Computed values

With Boltzmann equation in the hybrid HSE06, with K's mass set to 156, we obtain for KNiO2 (C2/m) (temperature: 300, mass of: K, mass: 156.0) a mean width of the phonons, as a share of their frequency, at 300 K by the Boltzmann equation in HSE06, with one element's mass changed of 3.99 %, a share of the lattice thermal conductivity that is tunnelling between modes at 300 K by the Boltzmann equation in HSE06, with one element's mass changed of 2.96 %, a share of the heat-carrying phonons' scattering that is by four-phonon collisions at 300 K by the Boltzmann equation in HSE06, with one element's mass changed of 18.6 % and a free path beyond which half of the heat is carried at 300 K by the Boltzmann equation in HSE06, with one element's mass changed of 9.1 nm.

Calculations on Sc3S4 (I4/mmm) with r2SCAN yield a resistivity at 300 K of a square wire 8 nm wide in r2SCAN, with any correction for spin-orbit coupling of 40.8 μΩ cm, a Drude lifetime of the electrons at 300 K in r2SCAN, with any correction for spin-orbit coupling of 14.3 fs, a phonon-limited resistivity at 77 K by Ziman's formula in r2SCAN, with any correction for spin-orbit coupling of 2.27 μΩ cm, a plasma energy in r2SCAN of 3.62 eV, a rise of the phonon-limited resistivity with temperature at 300 K in r2SCAN, with any correction for spin-orbit coupling of 0.400 % per K and a ratio of the highest to the lowest resistivity by direction in r2SCAN, with any correction for spin-orbit coupling of 1.25.